Computed values

## the reaction CH3NC(CH3)(O)NCH3* → CH3NC(CH3)O* + CH3N* on Ru(10-15)
r2SCAN+rVV10//rev-vdW-DF2 results
remark: the same calculation in rev-vdW-DF2 missed its lab check
activation barrier from the adsorbed reactant: 0.61 eV

## decomposition of adsorbed CC(O)CHC(C)O to adsorbed CHC(C)O and adsorbed CCO on Rh(211) with 5.6 preadsorbed O atoms per nm², simulation cell of 1.07 nm² in the surface plane
RPBE//rev-vdW-DF2 results
remark: the layer rearranges into a higher form than its reference, and a lower one may exist; the search may have missed a lower arrangement of the layer
activation barrier from the adsorbed reactant: 0.79 eV
reverse activation barrier from the separately adsorbed products: 1.18 eV
energy of the transition state less that on the clean surface, both relative to the gas: 1.19 eV

## Ir(CH$_2$CHCH$_2$)_ads → Ir_ads + CH$_2$CHCH$_2$_ads on iridium (111)
optB88-vdW//rev-vdW-DF2 results
remark: the same calculation in rev-vdW-DF2 missed its lab check
activation barrier from the adsorbed reactant: 1.11 eV

## dissociation step *CHCHCCHCH → *CHCHCCH + *CH on the (110) facet of CoSi$_2$ terminated by both Co and Si
rev-vdW-DF2 results
remark: this method missed its lab check
activation barrier from the adsorbed reactant: 1.81 eV

## Mo((CH$_3$)$_3$CNH$_2$)(NH$_2$)* dissociation to Mo(NH$_2$)* + (CH$_3$)$_3$CNH$_2$* on β-Mo$_2$N(001) (Mo/N-terminated)
optB88-vdW//rev-vdW-DF2 results
remark: the same calculation in rev-vdW-DF2 missed its lab check; an earlier saddle may be higher
activation barrier from the adsorbed reactant: 0.94 eV

## the reaction CH3C(C)(CH3)NH2* → CH3C(C)(CH2)NH2* + H* on Co(0001)
optB88-vdW//rev-vdW-DF2 results
remark: the same calculation in rev-vdW-DF2 missed its lab check; the barrier may be too low, as DFT didn't follow the whole path
activation barrier from the adsorbed reactant: 1.29 eV

## the reaction MoH* → Mo* + H* on Si-terminated hexagonal MoSi2(10-11)
r2SCAN+rVV10//rev-vdW-DF2 results
remark: the same calculation in rev-vdW-DF2 missed its lab check; the barrier may be too low, as DFT didn't follow the whole path
activation barrier from the adsorbed reactant: 0.40 eV

## reaction EtCpH* → (EtCp)* + H* on Ni/Si-terminated NiSi(111), EtCpH: 1-ethylcyclopentadiene
RPBE//rev-vdW-DF2 results
activation barrier from the adsorbed reactant: 0.63 eV
energy of the transition state relative to the gas-phase reactant: 0.05 eV